First-principles data

crystal & space group & case & method & result \\
\hline
IrO2 (iridium oxide) & - & 2D sheet, bilayer, one layer rotated by 180°, O over deeper-lying O & PBEsol & density of states within about 0.2 eV of the Fermi energy 0.856 states/eV per atom \\
CaCdAsH & P4/mmm & (1+1) SL & PBEsol & density of states within about 0.4 eV of the Fermi energy 0.124 states/eV per atom \\
K2TaNbO6 & R-3m & (2+2) SL & PBE & density 5.696 g cm⁻³; average nearest-neighbor distance 2.179 Å; a 5.695 Å; c 27.90 Å; avg. distance from Nb to its 6 NNs 2.013 Å; avg. distance from Ta to its 6 NNs 2.014 Å \\
WSeTe & - & 2D sheet, bilayer, parallel stacking, Se over W & PBE+D3(BJ) & interlayer binding energy Eb of the two sheets 0.587 J m⁻² \\